## amorphous SiO₂ surface with an OH density of 4.1 nm⁻², reaction O-H* + Ru(tmm)(CO)3 → O-Ru(CO)3(tmm·H)* (Ru(tmm)(CO)3 = tricarbonyl(trimethylenemethane)ruthenium) at a full inhibitor layer of trimethoxy(phenyl)silane (bound by SiPh(OMe)3 + H* → SiC8H11O2* + CH4O; 2.1 per nm²), less one molecule per cell,, 1.45 nm² cell
optB88-vdW//r²SCAN+rVV10 results
remark: not checked against measurements; from a constrained structure, not a true saddle; one patch of a glass that a learned potential made; the reference layer relaxed to a lower form; the slab has a lower form
E_TS − E(separated reactants): 0.60 eV
barrier height measured from the adsorbed state: 1.59 eV
shift of the transition-state energy by the inhibitor, inhibited less uninhibited surface, each at its best site: 0.70 eV

## bare W(110), reaction [C7H7N]H* + Hf(NMe2)4 → [C7H7N]Hf(NMe2)3* + HNMe2 (Hf(NMe2)4 = tetrakis(dimethylamido)hafnium) at a full inhibitor layer of p-toluidine (bound by toluidine → C7H8N* + ½ H2; 2.0 per nm²), 1.48 nm² cell
rev-vdW-DF2//r²SCAN+rVV10 results
remark: not checked against measurements
E_TS − E(separated reactants): -0.14 eV
barrier height measured from the adsorbed state: 0.68 eV
final-state energy with products adsorbed, relative to reactants at infinite separation: -0.61 eV
overall reaction energy, separated reactants to separated products: -0.31 eV